Calculated properties

When the reaction HfCl3* + F* → Hf vacancy + HfFCl3(g) at a top Hf atom (originally bonded to 6 F) on HfF$_4$(-111) (1.78 nm² cell) is calculated with RPBE//r2SCAN+rVV10 (remark: not checked against measurements; a state may be metastable), the ΔE$_{des}$ of the etch product is 0.53 eV. When InSb (F-43m) with Mg on 1.56% of the In sites (2.3×10²⁰ cm⁻³) (periodic array of neutral dopants, at the undoped r2SCAN+rVV10 lattice, no spin-orbit coupling) is calculated with TASK on r2SCAN geometries (remark: not checked against measurements), the distance of E$_F$ below the VB edge (undoped host, equal number of holes, jellium countercharge) is 0.134 eV. We ran DFT-PBEsol on a lone Sn adatom at a square-microfaceted A step on Hf(0001) and found that its adatom energy at the step bottom relative to the terrace is -0.715 eV. When migration of the Ar interstitial in Al (Fm-3m) (at rest Ar takes a site of Al and pushes that atom out) is calculated with r2SCAN+rVV10 + harmonic transition-state theory on rescaled r2SCAN geometries and vibrations (remark: not checked against measurements; the small cell strains the interstitial, raising its energy; the small cell strains the saddle, raising its energy; most of the impurity would be trapped at vacancies, so a measured diffusivity would be lower; reaching this path from the most stable site may cost more), the log10 of the diffusion coefficient in m²/s at 100 °C is -16.4, the log10 of the diffusion coefficient in m²/s at 400 °C is -12.2, the log10 of the diffusion coefficient in m²/s at 800 °C is -10.2, the diffusion E$_a$ (local Arrhenius slope, 400 °C) is 0.70 eV and the log₁₀[D₀/(m² s⁻¹)] at 400 °C is -7.0. We ran r2SCAN on r2SCAN+rVV10 geometries on an S atom (in CH3S; bonded to C, and to 2 Zr of the surface; accepting an H bond from O) of reacted MeSH (split into CH3S (on Zr) and H (on O)) on bare monoclinic ZrO2(-111) (coverage 0.75 per nm²) (remark: other products may be lower) and found that its atoms-in-molecules (AIM) charge on S in the ground state is -0.60 e, its S Bader charge (core-hole state, incl. hole charge) is -0.34 e and its Bader electron gain ΔN of the adsorbate in response to core ionization (overestimates the transferred charge) is 0.33. We ran RPBE on rescaled r2SCAN geometries on an unsupported Ø 1.18 nm nanowire with [2-1-10] axial orientation, made of niobium silicide NbSi$_2$ (P6$_2$22) (36 atoms per repeat, as Nb12Si24) (remark: partly reconstructed from the ideal cut; functionals differ widely on its moments; its moments gain little, and may vanish with more k-points) and found that its largest local magnetic moment on any atom is 0.14 μB, its min. on-site moment μ$_{min}$ (negative if antiparallel to μ$_{max}$) is -0.04 μB and its signed sum of atomic magnetic moments in the 36-atom cell is 0.16 μB. When Ca,Nb-codoped polar orthorhombic ZrO$_2$ (Pca2₁) with 6.25% Ca and 12.5% Nb on the cation sites (stress-free, one quasi-random Zr26Nb4Ca2O64 cell) is calculated with r2SCAN+rVV10, the ⟨ε^S⟩, static relative permittivity is 28.3, the ε$_{11}$^S (static, a = long axis) is 22.8, the static dielectric constant along b at fixed strain is 32.5 and the static k value along the polar c axis at fixed strain is 29.6. We ran DFT-r2SCAN on an O atom (bonded to 4 In; 2.93 Å from the defect) at an O vacancy (charge +2; the missing O was bonded to 2 In and 1 Ga; nearest metals Ga at 2.1 Å, In at 2.2 Å, In at 2.3 Å, In at 3.2 Å and Zn at 3.3 Å) in amorphous In-Ga-Zn-O (In:Ga:Zn = 3:1:1) (remark: not checked against measurements; a learned potential made the glass; includes a lasting rearrangement of the glass; without the cell's charged background, about 0.2 eV higher per unit of positive charge; with the core hole its sign may differ) and found that its initial-state O 1s core-level binding energy shift relative to the O average in the defect-free film is 0.20 eV and its initial-state O 1s core-level binding energy shift relative to the same atom in the defect-free structure is -0.08 eV. We ran HSE06 on r2SCAN geometries on an O atom (bonded to 2 Ga and 1 Zn; 3.87 Å from the defect) at an O vacancy with one H 4.1 Å away (charge -1; as H on metal; the missing O was bonded to 2 Ga and 1 Zn; the metals nearest to the vacant site are Zn at 1.3 Å, Ga at 1.4 Å, Ga at 2.5 Å, Ga at 3.3 Å and Ga at 3.7 Å) in a-Ga-Zn-O (cation ratio Ga:Zn = 2:1) (remark: such values missed their lab check; a learned potential made the glass; metals trap two of the electrons; includes a lasting rearrangement of the glass) and found that its ¹⁷O QCC (C_Q) is 6.22 MHz. We ran DFT-HSE06 on vanadium on the La site in hexagonal La$_2$O$_3$ (P-3m1) (net spin 0 μB at charge +2 and 1 μB at charge +1) (remark: such barriers missed their lab check, and real ones can be far lower) and found that its Marcus barrier for electron capture in charge state +2 is 0.31 eV. When a Si atom (bonded to 3 O at 1.58 to 1.60 Å and 1 H at 1.60 Å; bonded to the added H; 1.9 Å into the amorphous SiO2 from the interface at the Ga face (0001) of GaN) at an O vacancy with added H (charge +1; 0.9 Å into the amorphous SiO2 from the interface at the Ga face (0001) of GaN) in a stack of SiO2 on the polar faces of GaN is calculated with HSE06 ΔSCF (remark: atoms' shifts narrowly missed their lab check; one small model of the interface; the frozen core made Si's shifts 12% too large in test molecules), the core-level shift (CLS) of Si 2p from its mean binding energy inside the pristine (defect-free) amorphous SiO$_2$ is 0.09 eV. When vacancy-assisted Ag migration in Ru-Al compound Ru$_2$Al$_3$ (I4/mmm) (on Ru's site, paired with a vacancy of Ru, rich limits set by the pure elements or spontaneous vacancies, ignoring other compounds) is calculated with RPBE on r2SCAN geometries (remark: the same calculation in r2SCAN missed its lab check; an upper bound; diffusion in real samples may be far faster), the diffusion activation energy at the equilibrium vacancy concentration under Ru-rich conditions is 5.19 eV and the diffusion activation energy at the equilibrium vacancy concentration under Al-rich conditions is 3.51 eV.